Simulation summary

We ran r²SCAN on actinium rhodium hydride (AcRhH₆) (space group R3̄m) (-3% (0001) biaxial strain) and found that its energy difference ΔE with respect to the unstrained lattice is 8.632 meV atom⁻¹ and its average in-plane normal stress (+ tensile, − compressive) is -4.696 GPa. When CdHg2Te2Se (space group Cmc21) is calculated with PBEsol, the formation enthalpy is -0.25 eV atom⁻¹. We ran LDA on Ga₅NAs₄ (space group R3m) and found that its formation enthalpy is -0.25 eV atom⁻¹. We ran PBEsol on Ti2CuAl3 (space group R-3m) and found that its magnetic moment is 0.05 Bohr magnetons per atom.